Computed values

| compound | symmetry | functional | remark | enthalpy of formation [eV atom⁻¹] |
|---|---|---|---|---|
| CdZn3Se2Te2 | Pm | PET-MAD-S 1.6 (machine-learned potential) | - | -0.70 |
| Al1 C1 Ti2 | R3̄m | MS2 | - | -0.71 |
| Cs1 Ga1 Te2 | C2 | LDA | doubtful: it includes the strain energy of another functional's geometry | -0.66 |
| Al3 La1 Sc2 | P4/mmm | LDA | - | -0.44 |
| InAl2NP2 | Imm2 | r2SCAN | - | -0.67 |
| Au2 Cl2 Cs1 I1 | P2₁/m | AM05 | doubtful: it includes the strain energy of another functional's geometry | -0.63 |
| Al7 P5 Sb2 | R3m | r2SCAN | - | -0.54 |
| Hg2 S4 Si1 | I4̄2m | SevenNet-0+D3(BJ) (machine-learned potential) | - | -0.46 |
| Al1 Li1 Se2 | P3̄m1 | PBEsol | - | -1.04 |
| MgAuAgIn | F-43m | MS-B86bl | - | -0.35 |
| Ba1 Ge2 Mg4 Si1 | P4/mmm | LDA | - | -0.42 |
| As4 Te5 | P2₁/m | PBEsol+D3(BJ) | doubtful: it includes the strain energy of another functional's geometry | 0.23 |
| Al6 Ni1 Pt4 Rh1 | I4/mmm | PBEsol | - | -0.90 |
| Ni1 Zn5 | R32 | SevenNet-l3i5 (machine-learned potential) | - | -0.13 |
| Na2PbSb2 | Ibam | HSE06 | - | -0.18 |
| Ag1 Cu1 La1 Sr1 | F4̄3m | r2SCAN+SOC | - | -0.12 |
| Co3 Ti1 Zn2 | P4/mmm | HSE06 | - | 0.07 |
| HfZr2VN4 | P-6m2 | LDA | doubtful: it includes the strain energy of another functional's geometry | -2.10 |
| Au1 Cu1 Zr1 | P6̄m2 | r2SCAN | - | -0.40 |
| Ga1 In2 Mg2 Ru1 | C2/m | PBEsol | - | -0.09 |
| Y4ZnAl | P4/mmm | SCAN | doubtful: it includes the strain energy of another functional's geometry | -0.29 |
| Al3As3Si3Se2S | P31m | rev-vdW-DF2 | - | -0.46 |
| AuCdI3 | C2/m | SevenNet-0+D3(BJ) (machine-learned potential) | doubtful: it relaxed to a cell whose proportions differ from the given one's by over 8% | -0.61 |
| Ba4 Mg1 Se5 | R3̄m | PBEsol | - | -1.85 |